When ZnAs<sub>2</sub>F<sub>12</sub> (P-1) (pressurized to 1.5 GPa) is calculated with rev-vdW-DF2, the mean atomic volume is 12 A^3/atom. We ran r²SCAN on nickel tin silicide (Ni<sub>4</sub>SnSi<sub>3</sub>) (Cmm2) and found that its mean atomic volume is 13 A^3/atom. We ran r²SCAN on RuTi2O6 (P312) and found that its mean atomic volume is 10 A^3/atom. We ran LDA on CS2 (R-3c) (at 1 GPa) and found that its mean atomic volume is 21 A^3/atom.